r2SCANh run on Cs2KRbTeSe5 (Cm) (remark: doubtful: it includes the strain energy of another functional's geometry) finished: energy of mixing ΔE_mix (reference states: Cs2KRbTe6 and Cs2KRbSe6, both in space group Cm) = -26.65 meV/atom